Computed values

| Crystal | Space group | Functional | c-axis CTE at 300 K (r2SCAN) [×10⁻⁶ K⁻¹] |
|---|---|---|---|
| Zn3BeSi2O8 | R3 | r²SCAN, quasi-harmonic to first order | 2.5 |
| PrScO3 | Pnma, #62 | r²SCAN, quasi-harmonic to first order | 9.8 |